crystal & space group & method & remark & result \\
\hline
SrCaZnSbP & Cmc2$_1$, no. 36 & r2SCAN+rVV10 & - & hole mass along the a-axis 0.11 m0; c-axis hole effective mass 0.60 m0; effective mass of holes in the b direction 0.62 m0 \\
Pd2CuIn & I4/mmm & DFT (r2SCAN) & - & formation energy -0.4 eV/atom \\
Ag3NiF6 & P21/c & r2SCAN+U & - & VBM offset between the two spin channels 0.01 eV; energy of the other spin channel's band edge above the conduction band minimum 1.83 eV \\
GaCrRuO6 & P42nm & DFT (r2SCAN) & - & average spin moment m$_s$ per Cr site including the moments it induces 1.96 μ_B; average spin moment m$_s$ per Ru site including the moments it induces 2.62 μ_B \\
BaLaI$_5$ & P2$_1$/m, no. 11 & r2SCAN+rVV10 & - & average volume of barium atoms by Bader partitioning 28.7 Å³; average volume of lanthanum atoms by Bader partitioning 23.2 Å³; average volume of iodine atoms by Bader partitioning 50.0 Å³ \\
NbMnRuGa & F-43m & DFT (r2SCAN) & metallic, and in good metals electrons carry most of the heat & B/G 2.90; speed of sound (longitudinal) 5.37 km/s; shear wave velocity 2.61 km/s; average speed of sound 2.94 km/s; Debye temperature 356 K; κ$_L$,min 0.98 W/m-K \\
ScHfV2O6 & P1 & r2SCAN+U & - & electron DOS mass m$_{de}$ 28 m0; effective conduction band density of states (300 K) 3.7e+21 cm⁻³; splitting between the lowest CB and the next like-spin CB 1.00 eV; hole effective mass 12 m0; valence band DOS mass 11 m0; 300 K effective density of valence-band states N$_V$ 8.9e+20 cm⁻³ \\
Cs2BaPb2Se4 & C2/m & r2SCAN+rVV10 & - & average partial charge on cesium by Bader partitioning 0.79 e; average partial charge on barium by Bader partitioning 1.42 e; average partial charge on lead by Bader partitioning 0.66 e; average partial charge on selenium by Bader partitioning -1.08 e \\
Ta$_4$VB$_6$ & Cmmm, no. 65 & DFT (r2SCAN) & - & vanadium site moment 0.11 μ_B \\
Rb$_2$CuCl$_4$·2H$_2$O & P4$_2$/mnm, no. 136 & r2SCAN+U & - & formation energy -1.4 eV/atom \\
BaCu$_3$Ga & Imma, no. 74 & DFT (r2SCAN) & - & interband part of Im ε(ω) at a photon energy of 0.5 eV 82; interband part of Im ε(ω) at a photon energy of 0.75 eV 52; interband part of Im ε(ω) at a photon energy of 1 eV 38; interband part of Im ε(ω) at a photon energy of 1.25 eV 29; interband part of Im ε(ω) at a photon energy of 1.5 eV 22; interband part of Im ε(ω) at a photon energy of 2 eV 13 \\
Na$_2$Tl$_3$AgCl$_6$ & C2/m, no. 12 & hybrid DFT (HSE06) & - & theoretical energy band gap 3.5 eV \\